First-principles data

crystal	space group	method	D(E) averaged from about 0.4 eV below to about 0.4 eV above E<sub>F</sub> [states/eV per atom]
orthorhombic Ta<sub>2</sub>RhCu<sub>5</sub>	Amm2	DFT (PBEsol)	0.726